Calculated properties

According to PET-OMat-S (machine-learned potential), Li2CrOF5 [Cm] has a volume of 11.8 Å³/atom. At the MACE-MPA-0+D3(BJ) (machine-learned potential) level, ScTiNO2 [I212121] shows a volume of 10.8 Å³/atom.